First-principles data

Within r2SCAN+D4, a neutral Kr interstitial in K2ZnO2 (space group Ibam) (30-atom cell) is found to have a computed widest gap near the Fermi level of 2.780 eV and a computed gap between filled and empty levels of 2.780 eV.

A neutral Mo antisite on the W site (next to 2 Mo and 6 W) in W8Mo (space group I4/mmm, No. 139) (27-atom simulation cell) was studied in r²SCAN, where its density of states within about 0.4 eV of the Fermi level equals 0.481 states/eV per atom.

Within HSE06, Mg2CdSe3 (space group Cc, No. 9) is found to have a volume of 27.1 Å³/atom.

A neutral Se antisite on the Pd site in Ba4PdSeI2 (space group P2/m, No. 10) (32-atom simulation cell) was studied in PBEsol, where its density of states within about 0.4 eV of the Fermi level equals 0.661 states/eV per atom.

Within mBEEF, In-site Sn (site 2 of 2) in Sc12ZrIn3 (space group P4/mmm, No. 123) (1/6 substitution) is found to have a density of states within about 0.4 eV of the Fermi level of 1.336 states/eV per atom.

Within WC, magnesium pyrovanadate (space group C2/m, No. 12) is found to have a computed widest gap near the Fermi level of 2.680 eV and a computed gap between filled and empty levels of 2.680 eV.

Within r²SCAN, a neutral Al vacancy (next to 10 Al and 1 Co) in MnCoAl12 (space group Amm2) (28-atom cell) is found to have a density of states within about 0.4 eV of the Fermi level of 0.291 states/eV per atom.

Within LDA, Zr2Ag3 (110) (space group I4/mmm, No. 139) (slab thickness = 7.1 Å) is found to have a density of states within about 0.2 eV of the Fermi level of 0.976 states/eV per atom.

Within MVS, Ta4In (100) (space group C2/m, No. 12) (slab thickness = 6.8 Å) (remark: doubtful: the cells may differ in a second way, such as a distortion that only some of them made, so their differences needn't come from the stated change) is found to have a work function of 3.68 eV.

Cd-site Ga (site 1 of 7) in Cd7HgSe7Te (space group P3m1, No. 156) (1/21 substitution) was studied in PET-OMat-S (machine-learned potential), where its substitution energy equals 0.46 eV.

Within HSE06, In-site Pb in In2GaAsSb2 (space group I-4m2, No. 119) (1/10 substitution) is found to have a computed gap between filled and empty levels of 0.000 eV.

InBi (space group P63mc) was studied in r²SCAN, where its computed gap between filled and empty levels equals 0.000 eV.

Cu2CdGeSeTe3 (010) (space group Cm, No. 8) (slab thickness = 12.8 Å) was studied in HSE06, where its electron affinity equals 4.32 eV.

CrNi5Zn4 (space group P4/mmm, No. 123) was studied in HSE06, where its computed band gap equals 0.00 eV.

scheelite-type SrMoO4 (space group I41/a) was studied in PBEsol, where its elastic constant C33 equals 105.0 GPa, its elastic constant C44 equals 34.22 GPa, its Poisson's ratio (Hill average) equals 0.297, its longitudinal speed of sound in a polycrystal equals 4.960 km/s, its transverse speed of sound in a polycrystal equals 2.667 km/s and its elastic Debye temperature equals 364.8 K. Experiment gives it a C33 of 104 GPa (tetragonal, single crystal, 298 K), a C44 of 34.99 GPa (single crystal), a Poisson's ratio of 0.301 (Hill average from single-crystal elastic constants, ultrasonic pulse), a longitudinal speed of sound of 5.106 km/s (298 K, Hill average from single-crystal elastic constants, ultrasonic pulse), a transverse speed of sound of 2.83 km/s (298 K, Hill average from single-crystal elastic constants, ultrasonic pulse) and a Debye temperature of 252 K (scheelite, from elastic constants).

tantalum dihydride (space group Fm-3m, No. 225) was studied in r2SCAN+SOC, where its volume equals 7.6 Å³/atom.

Within LDA, LaCoIr (space group Imma, No. 74) (remark: doubtful: it includes the strain energy of another functional's geometry) is found to have an energy of mixing from LaIr2 and LaCo2 in the Fd-3m structure of -56.37 meV/atom.

Zn-site Ga in HfCu4Zn4 (space group I4/mmm, No. 139) (1/12 substitution) was studied in HSE06, where its substitution energy equals -0.20 eV.

Co6Cu (space group C2/m) was studied in PBEsol+SOC, where its magnetic moment equals 1.37 μB/atom.

A neutral vacancy on the O sublattice (site 6 of 6) in SrPbTi2O6 (space group C2/m, No. 12) (40-atom supercell, elemental reference states) was studied in r²SCAN, where its formation energy equals 4.35 eV.

BaIrRhCu (11-20) (space group R3m, No. 160) (slab thickness = 8.7 Å) was studied in LDA, where its magnetic moment equals 0.00 μB/atom.

Pd substituting for Cu (site 1 of 2) in Cu3PSe4 (space group Pmn21) (1 in 12) was studied in vdW-DF2, where its computed gap between filled and empty levels equals 0.000 eV.

A neutral H interstitial in Zr7C2N5 (space group C2/m) (42-atom cell, from the pure elements) was studied in GAM (remark: doubtful: it includes the strain energy of another functional's geometry), where its formation energy equals 1.13 eV.

Within rVV10, UMoC2 (001) (space group Pnma, No. 62) (slab thickness = 16.5 Å) is found to have a work function of 4.93 eV.

In3GaTe4 (space group Cmmm, No. 65) was studied in r2SCAN+SOC, where its density of states within about 0.4 eV of the Fermi level equals 0.413 states/eV per atom.

Within r2SCAN-L, Ir12SnGe3 (space group P-42m, No. 111) (remark: doubtful: it includes the strain energy of another functional's geometry) is found to have a formation energy of -0.02 eV/atom.

Within HSE06, the (100) surface of BaMgAg2In (space group I-4m2) (9.0 Å film) is found to have a computed band gap of 0.00 eV.

Within r2SCAN+SOC, Pb2CdSSe2 (110) (space group I4mm, No. 107) (slab thickness = 11.9 Å) (remark: doubtful: it includes the strain energy of another functional's geometry) is found to have a surface energy of 0.16 J/m2.

Within r²SCAN, K-site Sr in K3B6O10Br (space group R3m, No. 160) (1/6 substitution) is found to have a substitution energy of 0.65 eV.

Within PET-MAD-S 1.6 (machine-learned potential), Y8Au4MgInGa2 (space group P2/m) is found to have a shear modulus (Hill average) of 21.88 GPa, a Young's modulus (Hill average) of 59.46 GPa, a highest zone-centre vibration of the computed cell of 245.9 cm⁻¹, a Poisson's ratio (Hill average) of 0.359, a longitudinal speed of sound in a polycrystal of 3.582 km/s and a transverse speed of sound in a polycrystal of 1.681 km/s.

Within PBEsol, V10CuAu (space group C2/m, No. 12) (remark: doubtful: it relaxed to a cell whose proportions differ from the given one's by over 8%) is found to have a volume of 13.1 Å³/atom.

Within N12, LaCuRhGe2 (100) (space group I-4m2, No. 119) (slab thickness = 8.4 Å) is found to have a density of states within about 0.2 eV of the Fermi level of 0.659 states/eV per atom.